Calculations on SiI₂CH₂CHCH₂ on the Ni/Si-terminated (111) surface of NiSi with rev-vdW-DF2 yield a shortest bond from adsorbate C to surface Si of 1.92 Å, a shortest bond from adsorbate Si to surface Ni of 2.19 Å, a shortest bond from adsorbate I to surface Si of 2.77 Å, a longest C-C bond length within the adsorbate of 1.55 Å, a C-Si bond length within the adsorbate of 1.90 Å and a longest Si-I bond length within the adsorbate of 2.68 Å.